Simulation summary

* Rh_3/C54-TiSi2(001) (bare), putative ground state, reactive adsorption included: r²SCAN+rVV10 (remark: may include a change of the surface itself; it reacts with the surface, and a lower structure may well be missing; the thin slab distorts; the surface is metastable, as it has a lower form) net Bader charge on the cluster -4.44 e, adhesion energy against the free cluster frozen in this shape (positive if bound) 20.23 eV
* Ir_3 supported on Ge(100)(2×1)-H, two H per dimer (one on each dimer atom), putative ground state, reactive adsorption included: r²SCAN+rVV10 (remark: it reacts with the surface, and a lower structure may well be missing) net Bader charge on the cluster -1.80 e, net Hirshfeld spin moment on the cluster 0.0 μB, adhesion energy against the free cluster frozen in this shape (positive if bound) 14.95 eV